We ran r2SCAN meta-GGA on non-polar orthorhombic (Pbcn) HfO2 with Bi on 6.25% of the cation sites and compensating vacancies on 1.56% of the O sites (stress-free, one quasi-random Hf30Bi2O63 cell) (remark: not checked against measurements) and found that its shortest pseudocubic lattice parameter is 4.955 Å, its intermediate pseudocubic lattice constant is 5.225 Å and its longest pseudocubic axis is 5.697 Å.
We ran r2SCAN with semicore states on a Zn atom (bonded to 4 O at 1.89 to 2.00 Å) in amorphous In-Ga-Zn oxide (In:Ga:Zn = 1:2:1) (defect-free, quenched sample 2) (remark: such values missed their lab check; a learned potential made the glass; the sign means little, as η is near 1) and found that its ⁶⁷Zn quadrupolar coupling constant C_Q is 12.8 MHz.